First-principles data

1. MgCd2ZnTe4 [#8]: vdW-DF-C09 hole effective mass (harmonic mean over directions) 0.225 m_0
2. CsKGe2Br6 [Pm], -2% uniaxial strain along [100]: DFT-r2SCAN (remark: doubtful) hole effective mass (harmonic mean over directions) 2.193 m_0
3. InGaAlP3 [#8], biaxial ε_∥ = +0.8%, (100) plane: DFT-r2SCAN hole effective mass (harmonic mean over directions) 0.275 m_0, ΔE vs. the undeformed cell 1.447 meV atom⁻¹, average in-plane stress (tensile positive) 1.352 GPa
4. Hf2Sn2SeS7 [#1]: DFT-PBEsol (remark: doubtful: the gap is so narrow that the bands may be inverted) hole effective mass (harmonic mean over directions) 0.455 m_0
5. Ba2YTaO6 [P4/mmm]: DFT-PBEsol (remark: doubtful) hole effective mass (harmonic mean over directions) 0.704 m_0
6. PbSc2ZrO6 [#155]: TPSS hole effective mass (harmonic mean over directions) 3.002 m_0
7. KLiNb2O6 [R32]: AM05 hole effective mass (harmonic mean over directions) 2.093 m_0
8. In6Se5S, sheet, +1% uniaxial strain along a shortest lattice vector: PBE+D3(BJ) (remark: doubtful) hole effective mass (harmonic mean over directions) 8.846 m_0